[optB88-vdW] TiZrSi2 (space group Pmmm, no. 47), at 8 GPa: electronic density of states near the Fermi level (within about 0.2 eV) = 0.481 states/eV per atom, mean Fermi velocity ⟨v_F⟩ = 4.838 10⁵ m/s
[DFT-PBEsol] TiMnSi2 (space group P21), +1% uniaxial strain along [001]: electronic density of states near the Fermi level (within about 0.2 eV) = 0.642 states/eV per atom, spin polarization near the Fermi level = 5.76 %, largest on-site spin moment = 0.593 μ_B, energy relative to the unstrained structure = 0.768 meV/atom, uniaxial stress (tension positive) = 1.929 GPa
[GFN1-xTB (tight binding)] MoNbS4, two-dimensional structure, +1% uniaxial strain in its plane, at right angles to a shortest lattice vector: electronic density of states near the Fermi level (within about 0.2 eV) = 0.860 states/eV per atom, energy relative to the unstrained structure = 0.740 meV/atom, uniaxial stress as force per unit width (positive for tension) = 0.647 N/m
[TPSS] AlAg2Co (space group P3m1, no. 156), at 15 GPa: electronic density of states near the Fermi level (within about 0.2 eV) = 0.536 states/eV per atom, mean Fermi velocity ⟨v_F⟩ = 4.465 10⁵ m/s, spin polarization near the Fermi level = -32.10 %, largest on-site spin moment = 1.121 μ_B
[DFT (r2SCAN)] Pb4SnGe5 (space group I-4, no. 82): electronic density of states near the Fermi level (within about 0.2 eV) = 0.094 states/eV per atom
[DFT (r2SCAN)] InAg2Mg (space group Fm-3m, no. 225) (remark: doubtful: the k-mesh, or the interpolation on it, may be too coarse): electronic density of states near the Fermi level (within about 0.2 eV) = 0.200 states/eV per atom, mean Fermi velocity ⟨v_F⟩ = 14.78 10⁵ m/s
[DFT (LDA)] CuInAsCl (space group I212121), -1% biaxial strain in the (100) plane (remark: doubtful): electronic density of states near the Fermi level (within about 0.2 eV) = 0.019 states/eV per atom
[DFT-PBE] L12 Rh3Ta (space group Pm-3m, no. 221): electronic density of states near the Fermi level (within about 0.2 eV) = 0.558 states/eV per atom, mean Fermi velocity ⟨v_F⟩ = 5.103 10⁵ m/s, Voigt–Reuss–Hill shear modulus = 153.0 GPa, aggregate Young's modulus Y (VRH) = 384.5 GPa, elastic stiffness coefficient c11 = 412.2 GPa, elastic stiffness coefficient c12 = 188.6 GPa
[DFT-PBEsol] MnRhNiGe (space group F-43m), on the lattice of MnRhNiSn: electronic density of states near the Fermi level (within about 0.2 eV) = 0.871 states/eV per atom, mean Fermi velocity ⟨v_F⟩ = 3.383 10⁵ m/s, spin polarization near the Fermi level = -33.51 %, largest on-site spin moment = 3.630 μ_B
[LAK] VTa2Ti2N5 (space group I4mm, no. 107): electronic density of states near the Fermi level (within about 0.2 eV) = 0.466 states/eV per atom
[WC] NiCo3Si4 (space group R3, no. 146), -3% biaxial strain in the (0001) plane: electronic density of states near the Fermi level (within about 0.2 eV) = 0.403 states/eV per atom
[RPBE] PtTi3Si4 (space group Pm, no. 6), -1.5% uniaxial strain along [001]: electronic density of states near the Fermi level (within about 0.2 eV) = 0.627 states/eV per atom